DFT results

- Mg3Nb2O8 (Cmce): r2SCAN meta-GGA atomic volume 12 Å³/atom
- RbZnP (P63/mmc): the study of doping limits (r2SCAN, against HSE06's band edges) p-type dopability limit above the valence band edge -0.65 eV, n-type pinning energy below the CBM -0.54 eV
- Ba2La2As3 (R-3m): r2SCAN+rVV10 theoretical density 4.96 g/cm³, decomposition energy (negative if stable) 56 meV per atom, E_coh per atom 4.64 eV per atom, electronic DOS g(EF) 0.25 per eV per atom
- Mg2In12Sn10PTe23(103) surface (Imm2): r2SCAN meta-GGA γ_surf 0.2 J/m^2
- Zr2OsAl3 (P63/mmc): r2SCAN meta-GGA (remark: the magnetic order is undecided) maximum local moment m_max 0.16 μB, volume magnetization μ0M 0.05 T, modulus of the electron spin polarization P(EF) 25 %, energy of the lowest non-ferromagnetic order relative to the ferromagnetic state 2 meV per magnetic atom
- Li12Cu10Te11 (C2): r2SCAN+rVV10 theoretical density 5.69 g/cm³, decomposition energy (negative if stable) 36 meV per atom, E_coh per atom 3.31 eV per atom
- Heusler Co2FeGe(331) surface (Fm-3m): r2SCAN meta-GGA γ_surf 2.2 J/m^2
- LiAl5Sb4Te2 (C2): the study of doping limits (r2SCAN+rVV10, against HSE06's band edges) p-type dopability limit above the valence band edge 0.58 eV, n-type pinning energy below the CBM 0.64 eV, lower of the two doping limits, each measured into the gap from its band edge 0.58 eV
- SrTh2N3F (R-3m): r2SCAN+rVV10 theoretical VBM–CBM gap 1.6 eV
- Zn3Al4O9 (C2/c): HSE06 hybrid DFT net spin moment 0.0 Bohr magnetons per atom
- TbPtGe (Pnma): r2SCAN meta-GGA theoretical density 12.15 g/cm³, decomposition energy (negative if stable) 9 meV per atom, electronic DOS g(EF) 0.41 per eV per atom
- LiMg3NiO5 (Cm): r2SCAN+U atomic volume 9 Å³/atom
- Y3NTe3 (Pnma): r2SCAN+rVV10 net spin moment 0.0 Bohr magnetons per atom
- RaCuO2 (P42/mmc): r2SCAN+U bulk modulus K 105 GPa
- CaGeO3 perovskite (Pnma), neutral O vacancy: r2SCAN meta-GGA vacancy-induced change in total magnetic moment 0.00 μB
- Sc12Ti12Ta8C31 (Pm-3m): r2SCAN meta-GGA bulk modulus K 238 GPa